DFT results

quadruple perovskite Cr4Cu3LaO12 was studied in r2SCAN+U, where its compression modulus equals 223 GPa.
NbTe8V3 (space group Cm, No. 8) was studied in r2SCAN+rVV10, where its absolute local spin moment on V including SOC equals 1.69 Bohr magnetons.
CrUO4 (space group Pbcn) was studied in r2SCAN+U shifted to the HSE06 gap, where its na(589 nm) equals 2.33, its refractive index n along [010] at λ = 589 nm equals 2.39 and its refractive index along the c axis at 589 nm equals 2.28.
Ho3Ru4Si12 (space group Cmce) was studied in DFT (r2SCAN), where its cell volume per atom equals 16 Å^3/atom.
Within DFT (r2SCAN), Sn-119 Moessbauer spectrometry of InS4Sn2 (space group Cmmm, No. 65) is found to have an isomer shift (IS) at the Sn site relative to CaSnO3 or SnO2 of 3.17 mm/s, a Sn Mössbauer ΔEQ of 0.40 mm/s, a principal EFG component Vzz at the Sn site of -4.87 ×10²¹ V/m² and a ηQ(Sn) of 0.07.
Within DFT (r2SCAN), YNiRhSn (space group F-43m) is found to have a CIELAB lightness L* of 75, an a* coordinate in CIELAB color space of -2, a b* value of 5 and a colour coordinate C* (CIELAB) of 5.
Fe3GaNi6 (space group P21/m, No. 11) was studied in DFT (r2SCAN), where its Fe-3d N(EF) per eV per Fe atom equals 0.57, its Ni-3d N(EF) per eV per Ni atom equals 0.53, its Ga-4s N(EF) per eV per Ga atom equals 0.052 and its Ga-4p N(EF) per eV per Ga atom equals 0.22.
Ca2MoO6Zr (space group P-1, No. 2) was studied in r2SCAN+U, where its shear modulus μ equals 82.3 GPa, its Young's modulus E equals 213 GPa, its Poisson coefficient equals 0.29, its mass density equals 4.78 g/cm3, its bulk modulus (K) equals 171 GPa and its elastic anisotropy index Aᵁ equals 0.39.